First-principles data

β-trisilicon tetranitride, P63 before optimization by PW91 → calculated smallest direct gap 4.530 eV; vs experimental value: Si3N4 (c (cubic), Fd-3m): band gap = 4.8 eV
Na3LiS4 (space group P3m1), +2% biaxial strain in the (0001) plane, other dimensions held by GGA-PBEsol → calculated smallest direct gap 1.210 eV
alpha-quartz GeO2 (space group P3121), +1.2% biaxial strain in the (0001) plane by GGA-PBE → calculated smallest direct gap 3.148 eV; vs experimental value: unstrained GeO2 (hexagonal, quartz type, P3121): band gap = 6.6 eV
BiGe2InTe5 (space group P3m1) by LDA (VWN) (remark: doubtful: the gap is so narrow that the bands may be crossed or inverted) → calculated smallest direct gap 0.600 eV